DFT results

Task: estimate the HSE06 result for MoBe4Cd3Sn8P16 (space group I-4).
Answer: calculated energy gap 0.35 eV

Q: What does r2SCAN+rVV10 give for BiNi2InO6 (space group R3)?
A: The G-modulus is 73 GPa and the E-modulus is 191 GPa.

Task: estimate the r2SCAN+rVV10 result for BaGa (space group R-3m, No. 166).
Answer: B0 20 GPa

Task: estimate the r2SCAN result for V5Si (space group Cmmm).
Answer: G-modulus 72 GPa and E-modulus 190 GPa

Task: estimate the the study of a defect in HSE06 (with r2SCAN+rVV10's lattice and size correction) result for P on S's site in Cu2HgSiS4 (space group Pmn21).
Answer: defect acceptor ionization energy EA − EV calculated with HSE06 0.71 eV and deepest defect transition level measured from the nearer of the VBM and CBM (HSE06) 0.71 eV

Task: estimate the r2SCAN result for TmMn4Al8 (space group I4/mmm, No. 139) (remark: 4f moments left out).
Answer: net spin moment 0.00 μB/atom

Task: estimate the r2SCAN result for Tl2Ag2GeTe4 (010) (space group Fmm2, No. 42).
Answer: ionization potential (IP) 4.58 eV

Task: estimate the r2SCAN result for Fe3CoGa (space group R-3m, No. 166).
Answer: ΔEf -0.14 eV/atom

Task: estimate the r2SCAN+U result for Bi2FeGaO6 (space group P1, No. 1).
Answer: elongation of the Wulff shape 1.07

Task: estimate the r2SCAN, for its lowest face result for TiTa6W5 (space group Immm, No. 71).
Answer: E_surf 2.89 J/m^2 and Φ 4.77 eV

Q: What does r2SCAN give for SrGa2O4 (space group P21)?
A: The G-modulus is 39 GPa and the E-modulus is 99 GPa.

Q: What does r2SCAN give for Th3Pd5-type Er3Si5 (11-21)?
A: The E_surf is 1.06 J/m^2.

Task: estimate the r2SCAN result for Y3Rh (space group Pnma).
Answer: ΔEf -0.52 eV/atom

Task: estimate the G0W0@r2SCAN (with r2SCAN's spin-orbit coupling added) result for Pb3SnO5 (space group P21).
Answer: calculated direct QP gap (G₀W₀+SOC) 3.77 eV and calculated ΔEg (direct minus fundamental, SOC-corrected G0W0) 0.10 eV

Task: estimate the r2SCAN result for Fe5Pt4 (301) (space group I4/mmm, No. 139).
Answer: E_vac − EF 4.94 eV

Q: What does r2SCAN give for FeSiB (130) (space group Cmcm, No. 63)?
A: The E_vac − EF is 4.95 eV.

Task: estimate the r2SCAN+rVV10 result for NaEu2Zn (space group P4/mmm, No. 123).
Answer: elongation of the Wulff shape 1, flatness of the Wulff construction 1.54, area fraction of the dominant facet family in the Wulff shape 34 %, area-weighted mean surface energy from the Wulff construction 0.554 J/m^2, nanoparticle formation energy (size 5 nm) 0.038 eV/atom and sphericity of the Wulff shape 0.90

Q: What does r2SCAN+U give for perovskite sodium uranate(V)?
A: The mass density is 7.27 g/cm^3 and the formation energy with respect to competing phases is -56 meV atom⁻¹.
As measured, it has a density of 7.2 g/cm³ (orthorhombic CaTiO3 type, X-ray density, X-ray powder diffraction).

Q: What does r2SCAN give for A-site-ordered perovskite LaCu3Cr4O12?
A: The mass density is 6.23 g/cm^3, the formation energy with respect to competing phases is -5 meV atom⁻¹ and the atomisation energy per atom is 5.21 eV/atom.

Task: estimate the r2SCAN+rVV10 result for Rb3Na(O2)4 (space group I-42m).
Answer: net spin moment 0.00 μB/atom

Q: What does r2SCANh give for Ga24GeSi7C8N24 (space group Cm)?
A: The ΔEf is -0.59 eV/atom.

Q: What does r2SCAN+rVV10 give for Sn16(AsF3)(BF4)7F25 (space group Cm, No. 8)?
A: The ΔEf is -2.68 eV/atom.

Q: What does the study of adsorption in HSE06 (starting from r2SCAN's structures) give for the (110) surface of Cu2InGaTe4 (space group I-4)?
A: The HSE06 adsorption energy of CO is -0.43 eV.

Task: estimate the derived from the filling of voids (a learned potential's choice of filling) result for KV4O9 (space group Pc, No. 7).
Answer: theoretical specific capacity for lithium insertion 68 mAh/g